First-principles data

Task: estimate the HSE06 hybrid DFT result for hexagonal K₄Na₂PBi in P-6m2.
Answer: volume 35 Å³ per atom

Task: estimate the HISS+SOC result for orthorhombic ScZr₂Au₃Al₃ in Amm2 (on the lattice of ScZr2Cu3Al3).
Answer: calculated band gap 0.0 eV

Task: estimate the r2SCAN+rVV10 result for trigonal Nb₂MoSe₄Te₂ in P3m1 (-0.5% uniaxial strain along [1-100]).
Answer: lattice constant a 3.476 Å, lattice constant c 20.65 Å, density 6.533 g/cm³, mean distance to the nearest neighbour 2.639 Å, shortest distance from Mo to its first shell of neighbours 2.711 Å and longest distance from Mo to its first shell of neighbours 2.716 Å

Q: What does DFT (PBEsol) give for orthorhombic AlBiS in Cmc2₁?
A: The energy of formation is -0.5 eV per atom.

Q: What does PET-OMat-S (machine-learned potential) give for α-Fe (-2.4% uniaxial strain along [111], other dimensions held)?
A: The energy relative to the unstrained cell is 5.663 meV/atom and the uniaxial stress, positive in tension is -6.901 GPa.

Q: What does BEEF-vdW give for monoclinic Pd₃CoPtNi₅ in Pm (+3% biaxial strain in the (001) plane)?
A: The net moment is 0.7 μB per atom.

Task: estimate the r2SCAN+D3(BJ) result for C8H32N4O16P4 in I-4 (at 2 GPa) (remark: without LO-TO splitting).
Answer: top optical phonon 3446 cm⁻¹

Q: What does HSE12s give for tetragonal La₅Cd₂Sn in I4/mcm (-1.2% biaxial strain in the (001) plane)?
A: The density of states within about 0.4 eV of the Fermi level is 1.082 states/eV per atom, the energy relative to the unstrained cell is 1.772 meV/atom and the mean in-plane stress, positive in tension is -0.687 GPa.